DFT results

Q: What does LC-ωPBE-D3(BJ)/SMD//B3LYP-D4 give for the aqueous cleavage of the Si-O bond of Si(OSiH3)(CH3)2-OSiH3 (a cluster model of a low-k organosilicate) by H2F3⁻ (3 further explicit waters, etchant at 1 mol/L, associative path) (remark: this method missed its lab check)?
A: The ΔG of the reactant complex vs. separated reactants (25 °C) is 35.6 kJ mol⁻¹, the Gibbs activation energy ΔG‡ of TS1 measured from the separate reactants (2 H transfers with formation of the Si-F bond, 25 °C) is 78.2 kJ mol⁻¹, the G(adduct intermediate) − G(separated reactants) at 25 °C is 70.5 kJ mol⁻¹, the Gibbs free energy change ΔG on going from the separated reactants to the second TS (Si–O scission) at 25 °C is 74.4 kJ mol⁻¹ and the ΔG of the product complex vs. separated reactants (25 °C) is 34.8 kJ mol⁻¹.

Q: What does PBE0-D3(BJ)/SMD//B3LYP-D4 give for the aqueous cleavage of the Al-O bond of AlCl2(H2O)-OAl(OH)2(H2O) (a cluster model of Al2O3) by HF with H3O⁺ (3 further explicit waters, etchant at 1 mol/L, its parts already together, a path on which the metal first binds the new group) (remark: this method missed its lab check; includes the metal's uptake of water; the metal may hold too few waters; forms with a further bridge, which can be much lower, were left out)?
A: The ΔG of the reactant complex vs. separated reactants (25 °C) is -60.5 kJ mol⁻¹, the relative Gibbs energy of TS1 (Al-F bond forming and H transfer, 25 °C, separated reactants taken as zero) is -33.8 kJ mol⁻¹, the intermediate free energy referenced to the free reactants (bond not yet broken, entering group other than water bonded to the metal, 25 °C) is -84.5 kJ mol⁻¹, the Gibbs free energy change ΔG on going from the separated reactants to the second TS (Al–O scission) at 25 °C is -47.0 kJ mol⁻¹ and the ΔG of the product complex vs. separated reactants (25 °C) is -61.2 kJ mol⁻¹.

Q: What does r2SCAN-D4/SMD//B3LYP-D4 give for the aqueous oxidation of the Si-H bond of Si-H at a corner of a ten-atom cage cut from silicon and capped with H, as on a (111) face (a cluster model of silicon) by H2O2 with NH3 (3 more explicit waters, c(etchant) = 1 mol/L, etchant preassembled, oxidation in multiple steps) (remark: this method missed its lab check)?
A: The ΔG of the reactant complex vs. separated reactants (25 °C) is 26.4 kJ mol⁻¹, the G_rel of the 1st TS (forming Si–O bond, 25 °C, zero at separated reactants) is 59.3 kJ mol⁻¹, the G(adduct intermediate) − G(separated reactants) at 25 °C is 52.9 kJ mol⁻¹, the ΔG‡ of TS2 for H transfer with O–H formation, Si–H cleavage and O–O cleavage at 25 °C, measured from the separated reactants is 66.7 kJ mol⁻¹ and the ΔG of the product complex vs. separated reactants (25 °C) is -384.4 kJ mol⁻¹.

Q: What does LC-ωPBE-D3(BJ)/SMD//B3LYP-D4 give for Ge-Ge bond cleavage by F⁻ in the germanium cluster model Ge(GeH3)(OH)F-GeH3 in water (plus 3 explicit H2O, etchant conc. 1 M, proceeding associatively) (remark: this method missed its lab check)?
A: The ΔG of the reactant complex vs. separated reactants (25 °C) is 29.5 kJ mol⁻¹, the G_rel of the 1st TS (forming Ge–F bond, 25 °C, zero at separated reactants) is 29.5 kJ mol⁻¹, the relative free energy ΔG of the adduct IM1 at 25 °C (separated reactants taken as zero) is 23.1 kJ mol⁻¹, the Gibbs energy of the second transition state relative to the separated reactants (Ge-O forms and Ge-Ge breaks, 25 °C) is 149.3 kJ/mol, the G_rel of intermediate 2 after bond scission and attachment of a new group to the center (25 °C, reference: separated reactants) is 129.2 kJ mol⁻¹ and the Gibbs energy ΔG of transition state 3 (hydrogen transfer step) with respect to infinitely separated reactants at 25 °C is 131.5 kJ mol⁻¹.

Q: What does r2SCAN-D4/SMD//B3LYP-D4 give for the Ge-Ge bond-breaking attack of NH2O⁻(aq) on the GeH2(OH)-GeH3 cluster model of germanium (plus 3 explicit H2O, etchant conc. 1 M, proceeding associatively) (remark: this method missed its lab check)?
A: The ΔG of the reactant complex vs. separated reactants (25 °C) is 2.5 kJ mol⁻¹, the relative free energy ΔG of the adduct IM1 at 25 °C (separated reactants taken as zero) is 6.6 kJ mol⁻¹, the Gibbs free energy ΔG at 25 °C of the second transition state, in which the Ge–Ge bond breaks, referenced to infinitely separated reactants is 64.9 kJ mol⁻¹, the G_rel of intermediate 2 after bond scission and attachment of a new group to the center (25 °C, reference: separated reactants) is 45.6 kJ mol⁻¹, the Gibbs energy ΔG of transition state 3 (hydrogen transfer step) with respect to infinitely separated reactants at 25 °C is 62.7 kJ mol⁻¹ and the ΔG of the product complex vs. separated reactants (25 °C) is 6.5 kJ mol⁻¹.

Q: What does PBE0-D3(BJ)/SMD//B3LYP-D4 give for the hydrolytic scission of the Si–O linkage of Si(OH)3-OSi(NH2)3, a molecular model of silicon oxynitride, facilitated by H3PO4 in aqueous medium (plus 3 explicit H2O, etchant conc. 1 M, proceeding associatively) (remark: this method missed its lab check)?
A: The ΔG of the reactant complex vs. separated reactants (25 °C) is -29.6 kJ mol⁻¹, the Gibbs activation energy ΔG‡ of TS1 measured from the separate reactants (2 H transfers with formation of the Si-O bond, 25 °C) is 33.9 kJ mol⁻¹, the relative free energy ΔG of the adduct IM1 at 25 °C (separated reactants taken as zero) is 30.8 kJ mol⁻¹, the free energy of intermediate 2 (an adduct) with respect to the isolated reactants at 25 °C is 61.7 kJ mol⁻¹ and the ΔG of the product complex vs. separated reactants (25 °C) is -19.8 kJ mol⁻¹.

Task: estimate the r2SCAN-D4/SMD//B3LYP-D4 result for scission of the Si-H bond of Si(OH)3-H by HF with H3O⁺ in water (extra explicit H2O: 3, etchant: 1 mol/L, preassociated, mechanism: associative) (remark: this method missed its lab check).
Answer: ΔG of the reactant complex vs. separated reactants (25 °C) 20.2 kJ mol⁻¹, relative Gibbs energy of TS1 (Si-F bond forming and H transfer, 25 °C, separated reactants taken as zero) 59.9 kJ mol⁻¹, G(adduct intermediate) − G(separated reactants) at 25 °C 41.1 kJ mol⁻¹, G(TS2) − G(separated reactants) for the Si–H bond-breaking and H-transfer step at 25 °C 57.9 kJ mol⁻¹ and ΔG of the product complex vs. separated reactants (25 °C) -89.4 kJ mol⁻¹

Q: What does ωB97M-V/C-PCM//B3LYP-D4 give for aqueous Sc-N scission with H3PO4 as the etching species (Sc(OH)2(H2O)-NHSc(OH)2(H2O) cluster for ScN) (extra explicit waters: 3, etchant: 1 M, path: new group binds to the metal first) (remark: this method missed its lab check; includes the metal's uptake of water; the metal may hold too few waters; forms with a further bridge, which can be much lower, were left out)?
A: The ΔG of the reactant complex vs. separated reactants (25 °C) is -120.9 kJ mol⁻¹, the G_rel of the 1st TS (forming Sc–O bond, 25 °C, zero at separated reactants) is -120.2 kJ mol⁻¹, the intermediate free energy referenced to the free reactants (bond not yet broken, entering group other than water bonded to the metal, 25 °C) is -170.5 kJ mol⁻¹ and the free energy of the second transition state (Sc–N bond breaking and hydrogen transfer) with respect to the isolated reactants at 25 °C is -105.4 kJ mol⁻¹.